Calculated properties

Formula  Space group  Functional  Crystal density [g/cm³]  Cohesive energy [eV/atom]
gallium monofluoride (GaF)  P4/nmm, tetragonal  DFT (r2SCAN)  4.59  3.49